[r2SCAN] Zn₂Cu₂CaB (space group P4/mmm, #123): density of states within about 0.2 eV of the Fermi level = 0.241 states/eV per atom, Drude plasma energy (mean over directions) = 4.740 eV, Drude plasma energy (in the basal plane) = 5.326 eV, Drude plasma energy (along c) = 3.265 eV, resistivity times mean free path, ρλ (mean over directions) = 16.41 10⁻¹⁶ Ω m², resistivity times mean free path, ρλ (in the basal plane) = 13.05 10⁻¹⁶ Ω m²
[SCAN] RhRuTa₂ (space group Fm3̄m, #225): volume = 15.6 Å³ per atom
[r2SCAN] CdZn2Te3 (space group Cmc21): mean electron effective mass = 0.11 electron masses
[rMS-RPBEl] NbW₃ (space group Ama2, #40) (remark: doubtful: it includes the strain energy of another functional's geometry): formation energy = 0.07 eV per atom